The reaction NH2* + MeSH → SMe* + NH3 (MeSH = methanethiol) on NH<sub>2</sub>/NH-terminated amorphous Si<sub>3</sub>N<sub>4</sub> (4.3 NH<sub>2</sub>/nm², 4.3 NH/nm²) (10 Pa gas pressure, 1.16 nm² cell) was studied in transition-state theory on optB88-vdW//r2SCAN+rVV10 (remark: r2SCAN+rVV10 missed its lab check on sticking probabilities; its edge-sharing tetrahedra may be unusually reactive; one patch of a glass that a learned potential made; the slab has a lower form), where its log10 of net reaction events per site per second at 150 °C, disregarding competing reactions equals -6.6, its log10 of net reaction events per site per second at 250 °C, disregarding competing reactions equals -5.3, its log10 of net reaction events per site per second at 350 °C, disregarding competing reactions equals -4.4 and its log10 of net reaction events per site per second at 450 °C, disregarding competing reactions equals -3.8.
The reaction MoCl5 → MoCl4* + Cl* at a full inhibitor layer of benzotriazole (bound by benzotriazole → C6H5N3*; 2.0 per nm²), less one molecule per cell, on bare W(110) (1.48 nm² cell, gas at 10 Pa) was studied in transition-state theory on r2SCAN+rVV10 (remark: not checked against measurements; the product can fall back, so it assumes a further step that takes 1 s; with estimated vibrations), where its log10 of net reaction events per site per second at 250 °C, disregarding competing reactions equals -0.9, its log10 of net reaction events per site per second at 400 °C, disregarding competing reactions equals -0.5 and its log10 of net reaction events per site per second at 550 °C, disregarding competing reactions equals -0.2.
Within transition-state theory on ωB97M-V//r2SCAN+rVV10, the reaction O-H* + InCp → O-In* + CpH (InCp = (cyclopentadienyl)indium) at a full inhibitor layer of (dimethylamino)trimethylsilane (bound by SiMe3(NMe2) + H* → SiC3H9* + C2H7N; 2.8 per nm²) on amorphous SiO<sub>2</sub> surface bearing 4.1 OH groups per nm² (10 Pa gas pressure, 1.45 nm² cell) (remark: not checked against measurements; one patch of a glass that a learned potential made; the slab has a lower form; with estimated vibrations) is found to have a log10 of net reaction events per site per second at 150 °C, disregarding competing reactions of -11.8, a log10 of net reaction events per site per second at 250 °C, disregarding competing reactions of -9.4 and a log10 of net reaction events per site per second at 350 °C, disregarding competing reactions of -7.7.
The reaction Hf(NEtMe)4 → C12H31HfN4* + H* (by C-H scission; Hf(NEtMe)4 = tetrakis(ethylmethylamido)hafnium) at a full inhibitor layer of butanethiol (bound by BuSH → C4H9S* + ½ H2; 5.7 per nm²), less one molecule per cell, on bare (0001) face of ruthenium (10 Pa gas pressure, 1.57 nm² cell) was studied in transition-state theory on rev-vdW-DF2//r2SCAN+rVV10 (remark: not checked against measurements; assumes that the H is carried off; with estimated vibrations), where its log10 of net reaction events per site per second at 150 °C, disregarding competing reactions equals -23.4, its log10 of net reaction events per site per second at 250 °C, disregarding competing reactions equals -20.3 and its log10 of net reaction events per site per second at 350 °C, disregarding competing reactions equals -18.1.
Within transition-state theory on r2SCAN+rVV10, the reaction Hf(NMe2)4 → HfC8H24N4(H)* (in which the surface's O-H bond parts, with what it took from the surface in brackets; Hf(NMe2)4 = tetrakis(dimethylamido)hafnium) at a full inhibitor layer of hexafluoroacetylacetone (enol) (bound by Hhfac + OH* → C5HO2F6* + H2O; 2.5 per nm²) on amorphous HfO<sub>2</sub> surface bearing 6.7 OH groups per nm² (10 Pa gas pressure, 1.19 nm² cell) (remark: not checked against measurements; an unconfirmed saddle; one patch of a glass that a learned potential made; other bonds change too; the product can fall back, so it assumes a further step that takes 1 s; with estimated vibrations) is found to have a log10 of net reaction events per site per second at 150 °C, disregarding competing reactions of -19.0, a log10 of net reaction events per site per second at 250 °C, disregarding competing reactions of -19.4 and a log10 of net reaction events per site per second at 350 °C, disregarding competing reactions of -19.6.
Within transition-state theory on HSE06-D3(BJ)//r2SCAN+rVV10, the reaction O-H* + MoO2Cl2 → O-MoO2Cl* + HCl at a full inhibitor layer of pyrrole (bound by pyrrole + OH* → C4H4N* + H2O; 2.7 per nm²), less one molecule per cell, on amorphous Al<sub>2</sub>O<sub>3</sub> surface bearing 7.2 OH groups per nm² (10 Pa gas pressure, 1.11 nm² cell) (remark: not checked against measurements; no saddle was found; one patch of a glass that a learned potential made; the products lie above the transition state; the slab has a lower form; with estimated vibrations) is found to have a log10 of net reaction events per site per second at 250 °C, disregarding competing reactions of 4.2, a log10 of net reaction events per site per second at 400 °C, disregarding competing reactions of 3.9 and a log10 of net reaction events per site per second at 550 °C, disregarding competing reactions of 3.6.
Within transition-state theory on optB88-vdW//r2SCAN+rVV10, the reaction O-H* + Ru(tmm)(CO)3 → O-Ru(CO)3(tmm·H)* (Ru(tmm)(CO)3 = tricarbonyl(trimethylenemethane)ruthenium) at a full inhibitor layer of bis(dimethylamino)dimethylsilane (bound by SiMe2(NMe2)2 + H* → SiC4H12N* + C2H7N; 2.0 per nm²), less one molecule per cell, on amorphous TiO<sub>2</sub> surface bearing 4.1 OH groups per nm² (10 Pa gas pressure, 1.46 nm² cell) (remark: not checked against measurements; one patch of a glass that a learned potential made; the product can fall back, so it assumes a further step that takes 1 s; with estimated vibrations) is found to have a log10 of net reaction events per site per second at 150 °C, disregarding competing reactions of -3.8, a log10 of net reaction events per site per second at 250 °C, disregarding competing reactions of -5.6 and a log10 of net reaction events per site per second at 350 °C, disregarding competing reactions of -6.9.
The reaction Hf(NMe2)4 → Hf(NMe2)3* + NMe2* (Hf(NMe2)4 = tetrakis(dimethylamido)hafnium) at a full inhibitor layer of acetylacetone (enol) (bound by Hacac → C5H7O2* + ½ H2; 3.3 per nm²), less one molecule per cell, on bare (110) face of molybdenum (10 Pa gas pressure, 1.54 nm² cell) was studied in transition-state theory on optB88-vdW//r2SCAN+rVV10 (remark: not checked against measurements; an unconfirmed saddle; the product can fall back, so it assumes a further step that takes 1 s; with estimated vibrations), where its log10 of net reaction events per site per second at 150 °C, disregarding competing reactions equals -11.1, its log10 of net reaction events per site per second at 250 °C, disregarding competing reactions equals -10.2 and its log10 of net reaction events per site per second at 350 °C, disregarding competing reactions equals -10.8.
Within transition-state theory on optB88-vdW//r2SCAN+rVV10, the reaction Ru(EtCp)2 → C14H17Ru* + H* (by C-H scission; Ru(EtCp)2 = bis(ethylcyclopentadienyl)ruthenium) at a full inhibitor layer of butanethiol (bound by BuSH → C4H9S* + ½ H2; 6.1 per nm²), less one molecule per cell, on bare (111) face of copper (10 Pa gas pressure, 1.48 nm² cell) (remark: not checked against measurements; an unconfirmed saddle; assumes that the H is carried off; with estimated vibrations) is found to have a log10 of net reaction events per site per second at 150 °C, disregarding competing reactions of -17.9, a log10 of net reaction events per site per second at 250 °C, disregarding competing reactions of -14.6 and a log10 of net reaction events per site per second at 350 °C, disregarding competing reactions of -12.3.
The reaction WCl5 → WCl4* + Cl* at a full inhibitor layer of aniline (bound by aniline → C6H6N* + ½ H2; 4.5 per nm²) on bare TiN(100) (1.78 nm² cell, gas at 10 Pa) was studied in transition-state theory on rev-vdW-DF2//r2SCAN+rVV10 (remark: not checked against measurements; from a constrained structure, not a true saddle; its electronic state is in doubt; the adsorbed precursor is ionized, so this holds only at about one per cell; the product can fall back, so it assumes a further step that takes 1 s; the top may be a constrained point on the way into the layer; with estimated vibrations), where its log10 of net reaction events per site per second at 250 °C, disregarding competing reactions equals -15.2, its log10 of net reaction events per site per second at 400 °C, disregarding competing reactions equals -15.2 and its log10 of net reaction events per site per second at 550 °C, disregarding competing reactions equals -15.1.